Crystal, Space group, Functional, E_f [eV per atom]
Ti8CuC4, C2/m, r²SCAN, -0.64